Task: estimate the r2SCAN+rVV10 result for the (3-1-21) surface plane of Cs8Ga27Sb19 (R3, #146) (remark: may be polar).
Answer: surface energy per unit area 0.66 J/m²

Task: estimate the DFT (r2SCAN) result for the (0001) surface plane of PbNb2O6 (P-31m, #162).
Answer: surface energy per unit area 0.27 J/m²